DFT results

| compound | symmetry | functional | remark | result |
|---|---|---|---|---|
| Mg2NiH4 | C2/c | r2SCAN meta-GGA | - | distance between the nearest nickel and hydrogen atoms 1.53 Å; distance between the nearest magnesium and hydrogen atoms 2.00 Å |
| BaAuIn | P-6m2 | r2SCAN meta-GGA | - | mean atoms-in-molecules (AIM) charge on Ba 1.28 e; mean atoms-in-molecules (AIM) charge on Au -1.12 e; mean atoms-in-molecules (AIM) charge on In -0.16 e |
| monoclinic Li3Tb2DyS6 | C2/m | r2SCAN meta-GGA | 4f levels left out | ΔE_hull 0.0 meV/atom; density 4.68 g/cm³ |
| orthorhombic Rb2MnO4 (rubidium manganate(VI)) | Pnma | r2SCAN+U | - | dE_g/dP -20.2 meV/GPa; computed band-gap deformation potential dE_g/d ln V 0.57 eV; computed dE_g^dir/d ln V 0.57 eV; d ln μ/d ln V of the magnetic moment μ 0.10; incompressibility K 28.1 GPa |
| Hf3Fe2Ni | P4/mmm | r2SCAN meta-GGA | - | second-order elastic constant C11 271 GPa; second-order elastic constant C12 97.4 GPa; second-order elastic constant C13 95.6 GPa; second-order elastic constant C33 265 GPa; second-order elastic constant C44 56.8 GPa; second-order elastic constant C66 57.3 GPa |
| cubic MgNiAgIn | F-43m | r2SCAN meta-GGA | metallic, and in good metals electrons carry most of the heat | κel at 300 K from the Wiedemann–Franz relation 97 W/m-K; ratio of bulk to shear moduli (K/G) 2.95; longitudinal sound velocity 4.33 km/s; transverse sound velocity 2.09 km/s; Debye sound velocity vD 2.35 km/s; Debye characteristic temperature 275 K; minimum lattice thermal conductivity 0.73 W/m-K |
| Ba12Au5In | Immm | r2SCAN meta-GGA | - | Ba 5p orbital occupancy per atom 6.0; band center ε_5p − EF of occupied Ba states -14.45 eV; Au 5d orbital occupancy per atom 9.8; band center ε_5d − EF of occupied Au states -4.54 eV; In 5s orbital occupancy per atom 1.7; band center ε_5s − EF of occupied In states -4.76 eV |
| hexagonal La3Mg3Pt2In | P-62m | r2SCAN meta-GGA | - | La 5d orbital occupancy per atom 2.4; band center ε_5d − EF of occupied La states -2.15 eV; La 4f orbital occupancy per atom 0.2; band center ε_4f − EF of occupied La states -1.77 eV; Pt 5d orbital occupancy per atom 9.1; band center ε_5d − EF of occupied Pt states -3.31 eV |
| YAuGe | P63mc | r2SCAN meta-GGA | - | electronic density of states N(EF) with SO coupling 0.10 per eV per atom |
| orthorhombic Ba2Mg5Ga3 | Ibam | r2SCAN meta-GGA | - | formation energy from the elements -0.3 eV/atom |
| MnFe5Co6 | Immm | r2SCAN meta-GGA | metallic, and in good metals electrons carry most of the heat | ratio of bulk to shear moduli (K/G) 1.62; longitudinal sound velocity 6.65 km/s; transverse sound velocity 3.87 km/s; Debye sound velocity vD 4.29 km/s; Debye characteristic temperature 566 K; minimum lattice thermal conductivity 1.6 W/m-K |
| NiPd | Pmma | r2SCAN meta-GGA | - | imaginary part of the interband dielectric function at 0.5 eV 89; imaginary part of the interband dielectric function at 0.75 eV 58; imaginary part of the interband dielectric function at 1 eV 39; imaginary part of the interband dielectric function at 1.25 eV 34; imaginary part of the interband dielectric function at 1.5 eV 28; imaginary part of the interband dielectric function at 2 eV 19 |